First-principles data

crystal & symmetry & method & remark & E_form [eV/atom] \\
\hline
Y₄Sb₂S₃ & P-3m1 & HSE06+D3(BJ) & - & -1.88 \\
Ag₃Cd₂Sr & P6/mmm & SCAN & doubtful: it includes the strain energy of another functional's geometry & -0.24 \\